Crystal; Space group; Theory; Rigidity modulus [GPa]; Young's modulus [GPa]
FeCoGa; No. 164; r2SCAN meta-GGA; 48; 131